Computed values

[SCAN] MnS (P63mc), at the lattice parameters of MgS: total magnetic moment per atom = 2.50 μB per atom
[DFT-PBEsol] Fe6Co2MnNi (P4mm): total magnetic moment per atom = 1.99 μB per atom
[DFT-r2SCAN] UFeSn (P-62m) (remark: doubtful): total magnetic moment per atom = 0.39 μB per atom
[DFT-r2SCAN] VReFe4 (F-43m): total magnetic moment per atom = 1.71 μB per atom
[DFT-PBEsol] MoCo2Pt (I4/mmm), at a pressure of 7.5 GPa: total magnetic moment per atom = 0.00 μB per atom
[vdW-DF-cx] Fe4STe3 (P4mm): total magnetic moment per atom = 1.07 μB per atom
[DFT-r2SCAN] Ru3AgCo3 (R3m): total magnetic moment per atom = 1.18 μB per atom
[DFT-r2SCAN] MnGa2Se4 (I-4), +0.5% uniaxial strain along [001]: total magnetic moment per atom = 0.71 μB per atom
[DFT-r2SCAN] MgLa2CrO6 (R-3), (0001) plane strained biaxially by -0.8%: total magnetic moment per atom = 0.20 μB per atom
[DFT-r2SCAN] TiCo (Pm-3m), -1.2% uniaxial strain parallel to [111] (remark: doubtful): total magnetic moment per atom = 0.45 μB per atom
[DFT-r2SCAN] CrMoO3 (R-3c): total magnetic moment per atom = 1.20 μB per atom
[SOGGA] Hf5Mn4Cu (P4/mmm), +2.4% axial strain along [110] at fixed cross-section: total magnetic moment per atom = 0.21 μB per atom
[DFT-r2SCAN] RuAuF6 (R-3): total magnetic moment per atom = 0.38 μB per atom
[DFT-HSE06] Fe5Si (P4/mmm): total magnetic moment per atom = 2.29 μB per atom
[DFT-r2SCAN] CoPtAs (F-43m), at the lattice parameters of CoNiAs: total magnetic moment per atom = 0.13 μB per atom
[DFT (LDA)] ZrCr2Pd9 (P4/mmm): total magnetic moment per atom = 0.44 μB per atom
[MS-B86bl] MnIrNiAl (Pmmm) (remark: doubtful: it relaxed to a cell whose proportions differ from the given one's by over 8%): total magnetic moment per atom = 1.16 μB per atom
[DFT-r2SCAN] CrCo2Ge (P4/mmm), (110) plane strained biaxially by +1.6%, remaining dimensions unchanged: total magnetic moment per atom = 1.00 μB per atom
[LDA+SOC] L12 TiCo3 (Pm-3m), (110) plane strained biaxially by +3%, remaining dimensions unchanged: total magnetic moment per atom = 0.61 μB per atom
[DFT-PBEsol] Sr2MnWO6 (P21/c), (100) plane strained biaxially by +2.4% (remark: not the ground state): total magnetic moment per atom = 0.50 μB per atom
[DFT (LDA)] CuTi (Pm-3m), at the lattice parameters of CuZr (remark: doubtful): total magnetic moment per atom = 0.43 μB per atom
[DFT-HSE06] TiV2NbO8 (P2/m), at a pressure of 2.5 GPa: total magnetic moment per atom = 0.25 μB per atom
[PBEsol+D3(BJ)-ATM] Chevrel-phase UMo6S8, (10-10) plane strained biaxially by +3%, remaining dimensions unchanged: total magnetic moment per atom = 0.14 μB per atom
[MS2] Fe2Pt7 (P-31m): total magnetic moment per atom = 0.97 μB per atom
[DFT-PBEsol] Rh5Ni (Cmmm), at the lattice parameters of Rh5Pt: total magnetic moment per atom = 0.13 μB per atom
[HSE12s] MnFe (Cmmm) (remark: doubtful: the run may have ended in a false, metastable or unconverged electronic or spin state): total magnetic moment per atom = 2.70 μB per atom
[r2SCAN+SOC] TiCu2Al (P4/mmm): total magnetic moment per atom = 0.23 μB per atom
[DFT-r2SCAN] MnFe4Co4Ni (P4mm), -3% uniaxial strain parallel to [110]: total magnetic moment per atom = 2.12 μB per atom
[DFT-PBEsol] Pd3NiCu2 (P4/mmm): total magnetic moment per atom = 0.22 μB per atom
[DFT-PBEsol] Mn5Pb2Al (I4/mmm): total magnetic moment per atom = 1.64 μB per atom
[EV93] Cr2PtCu (P4/mmm): total magnetic moment per atom = 0.00 μB per atom
[DFT-r2SCAN] Mn2CoPd (P4/mmm): total magnetic moment per atom = 2.33 μB per atom